DFT results

SrSnZnSb₂ (Cmc2₁, no. 36), at the lattice parameters of BaSnZnSb₂ by PET-MAD-S 1.6 (machine-learned potential) (remark: without LO-TO splitting) -> maximum zone-center phonon frequency (no LO-TO splitting) 146 cm-1
Zr₂P₂O (C2/m, no. 12), -3% equibiaxial strain in (100) by HSE06 -> cell volume per atom 18 Å³/atom
Sr₆ZrO₈ (Fm-3m, no. 225), at 4 GPa by PBEsol -> minimum optical phonon frequency ω_min at the Γ point (imaginary modes negative) 71.72 cm-1, directionally averaged lattice thermal conductivity κ_L at 300 K 6.445 W/m-K, κ_l,avg (300 K, no isotope scattering) 6.466 W/m-K
Na2AgAuSe2 (P-6m2) by HSE06 -> cell volume per atom 23 Å³/atom